Computed values

PdZn7 (space group Fm-3m), In substituting for Zn (next to 12 Zn), 1 in 28 by AM05 => density of states within about 0.4 eV of the Fermi level 0.277 states/eV per atom
W3Rh5 (space group Amm2) by DFT-HSE06 => density of states within about 0.4 eV of the Fermi level 0.578 states/eV per atom
Zr4C2SbAs (space group P-6m2) by MS0 => density of states within about 0.4 eV of the Fermi level 0.437 states/eV per atom
Ir2Pt (space group Cmcm), Zn at the Pt position (Zn_Pt), 1-in-12 replacement by DFT-HSE06 => density of states within about 0.4 eV of the Fermi level 0.779 states/eV per atom
NaTi5Se8 (space group C2/m), neutral interstitial Se (Se_i), supercell of 28 atoms by DFT-PBEsol => density of states within about 0.4 eV of the Fermi level 0.614 states/eV per atom
Zr3ZnN (space group Cmcm), neutral Zr vacancy (14-fold site), 30-atom cell by DFT-PBEsol => density of states within about 0.4 eV of the Fermi level 0.705 states/eV per atom
WMo2Al8 (space group C2/m) by mBEEF => density of states within about 0.4 eV of the Fermi level 0.167 states/eV per atom
Pt4In (space group C2/c), Zn at the In position (Zn_In), 1-in-6 replacement by optB88-vdW => density of states within about 0.4 eV of the Fermi level 0.640 states/eV per atom
Y2Pt2Bi (space group P4/mbm), neutral Y-on-Pt antisite, 30-atom cell by DFT-r2SCAN (remark: doubtful) => density of states within about 0.4 eV of the Fermi level 0.439 states/eV per atom
SrCo2Ga3 (space group Cmcm) by r²SCAN+rVV10 => density of states within about 0.4 eV of the Fermi level 0.685 states/eV per atom
Ti3Ru2Au (space group P4/mmm) by DFT-r2SCAN => density of states within about 0.4 eV of the Fermi level 0.702 states/eV per atom
RuNiAl12 (space group Amm2), neutral interstitial Ru (Ru_i), supercell of 28 atoms by DFT-PBEsol => density of states within about 0.4 eV of the Fermi level 0.380 states/eV per atom
LaYAuZn (space group F-43m), Cu at the Au position (Cu_Au), 1-in-8 replacement by DFT-HSE06 => density of states within about 0.4 eV of the Fermi level 0.657 states/eV per atom
Ti3VC2N2 (space group P4/mmm) by DFT-PBEsol => density of states within about 0.4 eV of the Fermi level 0.423 states/eV per atom
La2Cu4AlSn3 (space group P-4m2), neutral vacant Cu site (Va_Cu) (site 2 of 3), supercell of 30 atoms by DFT-r2SCAN => density of states within about 0.4 eV of the Fermi level 0.408 states/eV per atom
MnFeAl2 (space group I-4m2), neutral Fe-on-Mn antisite defect (Fe_Mn), supercell of 36 atoms by DFT-PBEsol => density of states within about 0.4 eV of the Fermi level 0.738 states/eV per atom, spin polarisation near the Fermi level -37.28 %, net spin moment of the cell 40.27 μB, largest spin moment on one atom 2.544 μB
VMo7 (space group R-3m) by r²SCAN+SOC => density of states within about 0.4 eV of the Fermi level 0.524 states/eV per atom
HfNiAl5 (space group P4/mmm) by r²SCAN+rVV10 => density of states within about 0.4 eV of the Fermi level 0.347 states/eV per atom
TaPtSi (space group Pnma) by DFT-HSE06 => density of states within about 0.4 eV of the Fermi level 0.395 states/eV per atom
Pd2InSb (space group P21/c) by DFT-HSE06 => density of states within about 0.4 eV of the Fermi level 0.242 states/eV per atom
Mg3DyY2ZnSi2 (space group Amm2) by DFT-PBEsol => density of states within about 0.4 eV of the Fermi level 0.889 states/eV per atom, spin polarisation near the Fermi level -56.41 %, largest spin moment on one atom 4.569 μB
Mg3HfZr12 (space group P4/mmm), Cu at the Mg position (Cu_Mg) (site 1 of 2), 1-in-6 replacement by DFT-PBEsol => density of states within about 0.4 eV of the Fermi level 1.098 states/eV per atom
Ti2Nb2CN3 (space group P4mm), P at the N position (P_N) (site 3 of 3), 1-in-12 replacement by SG4 => density of states within about 0.4 eV of the Fermi level 0.444 states/eV per atom
LaZr4Se8 (space group R-3m), Hf substituting for Zr (site 2 of 2), 1 in 16 by DFT-HSE06 => density of states within about 0.4 eV of the Fermi level 0.278 states/eV per atom